[DFT (PBEsol)] α-In2Se3-type In2SSe2 QL, atomic order S-In-Se-In-Se (bottom first), E(AbCaB) − E(polar, fourfold metal below), AbCaB with sixfold metals and centred middle anion on its own relaxed lattice (remark: not checked against measurements): energy relative to the polar form = -26.47 meV per 5-atom cell
[DFT (PBEsol)] α-In2Se3-type Al2SSe2 QL, atomic order S-Al-Se-Al-Se (bottom first), reversed polarity (4-fold metal at top), cell clamped to the polar one (4-fold metal at bottom) (remark: not checked against measurements): energy relative to the polar form = 54.50 meV per 5-atom cell, electrostatic potential step (vacuum above minus below) = 1.980 V
[DFT (r2SCAN)] In2S2Se monolayer, α-In2Se3 structure, sulfur-indium-sulfur-indium-selenium from the bottom, AbCaB structure with sixfold metals and centred central anion on the polar form's lattice, measured from the polar form whose fourfold metal lies below (remark: not checked against measurements): energy relative to the polar form = 152.73 meV per 5-atom cell
[DFT (LDA)] α-In2Se3-type Ga2SeTe2 QL, atomic order Se-Ga-Te-Ga-Te (bottom first), the polar form is the one with its fourfold metal below, in a form with sixfold metals and the middle anion off-centre, on its own relaxed lattice (remark: not checked against measurements; rough, as the gap is nearly or fully closed; the gap closes away from the polar form, so it's sensitive to the k-mesh): energy relative to the polar form = 43.24 meV per 5-atom cell
[DFT (r2SCAN)] monolayer AlGaSeTe2 in the α-In2Se3 structure (bottom to top: Te-Al-Se-Ga-Te), relative to the polar form with its fourfold metal at the bottom, polarity-reversed form, own relaxed lattice (remark: not checked against measurements; the gap closes away from the polar form, so it's sensitive to the k-mesh; the polar form is unstable): energy relative to the polar form = -311.78 meV per 5-atom cell
[DFT (r2SCAN)] monolayer of AlInTe3 adopting the α-In2Se3 structure, layer sequence Te–In–Te–Al–Te from top to bottom, AbBaC-stacked polar form on the polar form's lattice, the polar form being the one with its fourfold metal below (remark: not checked against measurements): energy relative to the polar form = -1.68 meV per 5-atom cell
[DFT (LDA)] α-In2Se3-type monolayer Ga2Se2Te (Se-Ga-Te-Ga-Se, bottom to top), in a form that is polar, but stacked as AbBaC, on its own relaxed lattice (remark: not checked against measurements; rough, as the gap is nearly or fully closed; the gap closes away from the polar form, so it's sensitive to the k-mesh; the polar form is unstable): energy relative to the polar form = 0.33 meV per 5-atom cell
[HSE06 on r2SCAN+rVV10 geometries] monolayer GaInSeTe2 in the α-In2Se3 structure (bottom to top: Te-Ga-Se-In-Te), reversed polarity (4-fold metal at top), cell clamped to the polar one (4-fold metal at bottom) (remark: not checked against measurements; the reversed form is unstable): energy relative to the polar form = 500.10 meV per 5-atom cell, electrostatic potential step (vacuum above minus below) = 0.871 V